First-principles data

Within r2SCAN, Mg2Ag7InSb2 (Cmmm) is found to have a spectral width of the indefinite-permittivity range of 0.00 eV and an avg. Im ε_inter for λ from 800 to 2500 nm of 50. Pd₄AlGe (Pmc2₁, no. 26) was studied in r2SCAN, where its spectral width of the indefinite-permittivity range equals 0.00 eV and its avg. Im ε_inter for λ from 800 to 2500 nm equals 40. Sr2Rh3ZnGa4 (P-4m2) was studied in r2SCAN, where its spectral width of the indefinite-permittivity range equals 0.00 eV and its avg. Im ε_inter for λ from 800 to 2500 nm equals 43. NdZn₃ (Pnma, no. 62) was studied in r2SCAN, where its spectral width of the indefinite-permittivity range equals 0.00 eV and its avg. Im ε_inter for λ from 800 to 2500 nm equals 40.